Calculated properties

Calculations on the etch step (*O)2SiF2 + PF5(g) → (*O)SiF3 + *OPF4 (PF5 breaking the Si-O back bond; once the site has reacted with 1 HF) on amorphous SiO2 with 4.1 OH per nm² (at the Si that starts bonded to F at 1.57, F at 1.58, O at 1.59 and O at 1.61 Å, whose 1.59 Å bond breaks, 1.45 nm² cell) with r2SCAN+rVV10 (remark: one patch of a glass that a learned potential made; one site of one small amorphous model; the surface is metastable, as it has a lower form) yield a slab valence band maximum (VBM) including surface states, relative to vacuum, before reaction of -8.03 eV, a vacuum-referenced lowest unoccupied eigenvalue of the slab prior to the step of -1.70 eV and an out-of-plane dipole change per cell at the transition state (relative to the surface before reaction, positive outwards) of -0.13 e Å. With DFT-r2SCAN, we obtain for an O atom (bonded to 1 In, 1 Ga and 2 Zn; 3.21 Å from the defect) at an O vacancy holding one H (charge +1; as H on metal; the missing O was bonded to 2 In and 1 Ga; nearest metals In at 2.0 Å, In at 2.2 Å, Ga at 2.9 Å, Ga at 3.1 Å and Zn at 3.2 Å) in amorphous InGaZnO4 with a low mass density of 5.53 g cm⁻³ (remark: not checked against measurements; a learned potential made the glass; without the cell's charged background, about 0.2 eV higher per unit of positive charge; with the core hole its sign may differ) an initial-state chemical shift of the O 1s binding energy from its mean in the defect-free film of 0.53 eV and an initial-state O 1s core-level binding energy shift relative to the same atom in the defect-free structure of 0.04 eV.